Calculated properties

Q: What does rVV10 give for Sn2SSe (Amm2)?
A: The atomic volume is 27 Å^3/atom.